First-principles data

r2SCAN predicts that monoclinic AuSbO$_{4}$ in C2/c (remark: doubtful) has an electron effective mass of 2.91 electron masses.

mTASK gives SnSi5P8 in Pm (remark: doubtful: the cells may differ in a second way, such as a distortion that only some of them made, so their differences needn't come from the stated change) an electron effective mass of 0.38 electron masses.

r2SCAN predicts that monoclinic K$_{2}$CaMg$_{2}$Te$_{4}$ in C2/m has an electron effective mass of 0.25 electron masses.

PBEsol+U gives hexagonal BaPdO$_{3}$ in P6$_{3}$/mmc an electron effective mass of 0.96 electron masses.